Calculated properties

| Crystal | Space group | Theory | Result |
|---|---|---|---|
| WOF<sub>6</sub> | Cm | r²SCAN+U+rVV10 | density 4.57 g/cm3; signed distance to the hull of all other phases (positive above) 317 meV/atom |
| delta-NiIn | Pm-3m | r2SCAN | ratio of the two largest principal plasma energies (smaller/larger) 1; solar absorption efficiency of a flat surface 42 %; light transmittance τ<sub>v</sub> of a layer of thickness 10 nm under daylight illumination 33 %; −ε<sub>1</sub>/ε<sub>2</sub> at 633 nm 0.00; reflectance at 633 nm 44 %; reflectance contrast between polarisations at 633 nm 0 points |
| BeTa4Te4 | Pbam | r2SCAN | r.m.s. velocity on the Fermi surface 3.08 10⁵ m/s; a-axis plasma frequency 0.82 eV; Drude plasma frequency for E ∥ b 0.76 eV; intraband plasma frequency for c-axis polarisation 3.48 eV; r2SCAN plasma frequency anisotropy ω<sub>p</sub>,max/ω<sub>p</sub>,mid 4.2 |
| Al<sub>9</sub>Sb<sub>7</sub>Te<sub>3</sub> (0 1 0) surface | Cm | r²SCAN+rVV10 | surface energy σ 0.62 J m-2 |